r2SCAN+rVV10 with HSE06 band edges run on BaS3(100) [P-42_1m]/Ba2SnO4(001) [I4/mmm] heterojunction finished: valence band lineup (film measured from the substrate) = -0.248 eV, conduction band lineup (film measured from the substrate) = -2.22 eV